DFT results

Crystal	Space group	System	Method	Remark	Result
RhU₂C₂	I4/mmm, #139	(001) surface plane, 12.3 Å thick layer	PBEsol	-	density of electronic states g(E) within roughly 0.2 eV on either side of the Fermi level 1.652 states/eV per atom; spin polarisation near the Fermi level 59.04 %; highest spin moment of any atom 0.986 μ_B
SrMgGa4	P-6m2	(11-20) surface, 11.0 Å film	r2SCAN	-	density of electronic states g(E) within roughly 0.2 eV on either side of the Fermi level 0.429 states/eV per atom
Sn₂Al₃RuY₃	P6̄2m, #189	(101̄0) surface plane, 18.6 Å thick layer	PBEsol	-	density of electronic states g(E) within roughly 0.2 eV on either side of the Fermi level 0.540 states/eV per atom
Sn₃Pd₂IrLa₃	P6̄2m, #189	(101̄0) surface plane, 19.6 Å thick layer	HSE06	-	density of electronic states g(E) within roughly 0.2 eV on either side of the Fermi level 0.300 states/eV per atom
CuHoAs₂	P4/nmm, #129	-	PBEsol	-	density of electronic states g(E) within roughly 0.2 eV on either side of the Fermi level 1.416 states/eV per atom; spin polarisation near the Fermi level -78.13 %; highest spin moment of any atom 3.693 μ_B
Sc4Bi2O	I4/mmm	(100) surface, 6.4 Å film	PBEsol	-	density of electronic states g(E) within roughly 0.2 eV on either side of the Fermi level 1.280 states/eV per atom
Sc2SbS	R-3m	(11-20) surface, 9.5 Å film	r2SCAN+rVV10+SOC	-	density of electronic states g(E) within roughly 0.2 eV on either side of the Fermi level 0.460 states/eV per atom
AgIn8	I4/mmm	(100) surface, 9.8 Å film	r2SCAN+SOC	-	density of electronic states g(E) within roughly 0.2 eV on either side of the Fermi level 0.362 states/eV per atom
ZrTaCSn	P3̄m1, #164	(101̄0) surface plane, 11.4 Å thick layer	HSE12s	-	density of electronic states g(E) within roughly 0.2 eV on either side of the Fermi level 0.524 states/eV per atom
CuPt₃	R3̄m, #166	(112̄0) surface plane, 6.8 Å thick layer	optPBE-vdW	-	density of electronic states g(E) within roughly 0.2 eV on either side of the Fermi level 1.408 states/eV per atom
Sc₄ZnC₂Bi	P6̄m2, #187	-	HSE06	-	density of electronic states g(E) within roughly 0.2 eV on either side of the Fermi level 0.381 states/eV per atom
SnRu₅Hf₄	P4/mmm, #123	(101) surface plane, 9.5 Å thick layer	r2SCAN	-	density of electronic states g(E) within roughly 0.2 eV on either side of the Fermi level 0.416 states/eV per atom
AlMg₂Ca₃	P4/mmm, #123	-	r2SCAN+rVV10	-	density of electronic states g(E) within roughly 0.2 eV on either side of the Fermi level 0.638 states/eV per atom
TiZr₄N₅	I4/m, #87	-	PBEsol	-	density of electronic states g(E) within roughly 0.2 eV on either side of the Fermi level 0.387 states/eV per atom; G_H 162.2 GPa; Hill Young's modulus E_H 405.4 GPa; elastic stiffness c11 541.0 GPa; elastic stiffness c12 152.6 GPa; elastic stiffness c13 114.7 GPa
W₅Ta	C2/m, #12	(110) surface plane, 12.0 Å thick layer	PBEsol	-	density of electronic states g(E) within roughly 0.2 eV on either side of the Fermi level 0.646 states/eV per atom
Ga₅Sr	P6/mmm, #191	(112̄0) surface plane, 9.1 Å thick layer	vdW-DF2	doubtful	density of electronic states g(E) within roughly 0.2 eV on either side of the Fermi level 0.550 states/eV per atom
PdCo₅	P3̄m1, #164	-	LDA	-	density of electronic states g(E) within roughly 0.2 eV on either side of the Fermi level 1.162 states/eV per atom; spin polarisation near the Fermi level -70.62 %; highest spin moment of any atom 1.702 μ_B
Sn₃AgPd₅	P6₃/mcm, #193	(101̄0) surface plane, 13.7 Å thick layer	HSE12s	doubtful	density of electronic states g(E) within roughly 0.2 eV on either side of the Fermi level 0.303 states/eV per atom
HfTiCu	P4/mmm	-	r2SCAN	-	density of electronic states g(E) within roughly 0.2 eV on either side of the Fermi level 0.503 states/eV per atom
Cu₅Au	-	(101̄0) surface slab, film thickness ca. 12 Å, Miller–Bravais indices {11-20} in the hexagonal parent, Zn substitution at the outermost Cu positions	HSE06	-	density of electronic states g(E) within roughly 0.2 eV on either side of the Fermi level 0.287 states/eV per atom
Co₂BaSi₂	-	(101) surface slab, ≈11-Å-thick layer with the outermost Si substituted by Pb, indices in the ordered crystal's lattice basis	BEEF-vdW	-	density of electronic states g(E) within roughly 0.2 eV on either side of the Fermi level 0.668 states/eV per atom
ZnCuPdCa	R3m, #160	(112̄0) surface plane, 6.4 Å thick layer	r2SCAN+D3(BJ)	doubtful	density of electronic states g(E) within roughly 0.2 eV on either side of the Fermi level 0.346 states/eV per atom
SnCdPb₂Te₄	P4mm, #99	(110) surface plane, 12.6 Å thick layer	LDA	-	density of electronic states g(E) within roughly 0.2 eV on either side of the Fermi level 0.066 states/eV per atom
Ni5AlSe2	I4/mmm	sheet, 3 layers	vdW-DF3-opt1	-	density of electronic states g(E) within roughly 0.2 eV on either side of the Fermi level 0.488 states/eV per atom